Calculated properties

Calculations on the Mg₂ZnO₃(010) surface in Ama2 (4.0-Å-thick slab) with HSE06 hybrid DFT yield an ionization energy of 6.49 eV.